Calculated properties

When an isolated Cu adatom on Ta(110) is calculated with r²SCAN+rVV10, the nearest-neighbor Ta distance at the lowest-energy site is 2.56 angstrom, the height above the topmost atom of the clean surface at the most stable adsorption site is 1.89 angstrom, the Bader charge at the preferred adsorption site is -0.45 e and the adatom spin moment magnitude (Hirshfeld) at the preferred adsorption site is 0.00 μ_B.